First-principles data

Q: What does rev-vdW-DF2 give for atomic N on the Mo(111) surface (the most weakly bound atom of an adsorbed layer of 9.7 N atoms/nm² (5 per cell), with the others left on the surface, most stable site) (remark: the layer reconstructs the surface, and other reconstructions may be lower)?
A: The vertical offset of N above the highest atoms of the clean substrate is 1.99 Å, the nearest N–Mo separation is 1.84 Å, the distance between N and its nearest N neighbour in the adsorbed layer is 2.85 Å and the atoms-in-molecules (AIM) charge of nitrogen is -1.04 e.

Task: estimate the rev-vdW-DF2 result for the transition state for diffusion of N into the Ni/Si-terminated NiSi(010) surface (axes b < a < c, the most weakly bound atom of an adsorbed layer of 10.4 N atoms/nm² (6 per cell), with the others left on the surface, between its most stable site on the surface and that up to 2.15 Å deep) (remark: the saddle leads to a state with a displaced host atom).
Answer: vertical offset of N above the highest atoms of the clean substrate -0.96 Å, nearest N–Si separation 1.73 Å, nearest N–Ni separation 1.87 Å, distance between N and its nearest N neighbour in the adsorbed layer 2.53 Å and atoms-in-molecules (AIM) charge of nitrogen -1.91 e

Task: estimate the rev-vdW-DF2 result for the transition state for diffusion of N into the Si/Ti-terminated C54-TiSi2(131) surface (axes a < b < c, the most weakly bound atom of an adsorbed layer of 5.4 N atoms/nm² (4 per cell), with the others left on the surface, between its most stable site on the surface and that up to 2.15 Å deep).
Answer: vertical offset of N above the highest atoms of the clean substrate -0.89 Å, nearest N–Si separation 1.74 Å, nearest N–Ti separation 1.91 Å, distance between N and its nearest N neighbour in the adsorbed layer 2.82 Å and atoms-in-molecules (AIM) charge of nitrogen -1.71 e

Q: What does rev-vdW-DF2 give for the first-order saddle point for N diffusion into the stepped Ru(10$\bar{1}$5) surface (N loading 9.9 atoms/nm² (10 per cell), one atom—the most weakly bound—between its preferred sites ≤ 2.15 Å and 2.15–4.3 Å deep, rest of the layer on the surface)?
A: The vertical offset of N above the highest atoms of the clean substrate is -1.66 Å, the nearest N–Ru separation is 1.87 Å, the distance between N and its nearest N neighbour in the adsorbed layer is 2.87 Å and the atoms-in-molecules (AIM) charge of nitrogen is -0.95 e.

Q: What does rev-vdW-DF2 give for the saddle point for N migration into the Sc-terminated (010) surface of ScSi (axes c < a < b, the most weakly bound atom of an adsorbed layer of 5.2 N atoms/nm² (3 per cell), with the others left on the surface, between its most stable site on the surface and that up to 2.15 Å deep)?
A: The vertical offset of N above the highest atoms of the clean substrate is -0.85 Å, the nearest N–Si separation is 1.73 Å, the nearest N–Sc separation is 2.04 Å, the distance between N and its nearest N neighbour in the adsorbed layer is 2.69 Å and the atoms-in-molecules (AIM) charge of nitrogen is -1.88 e.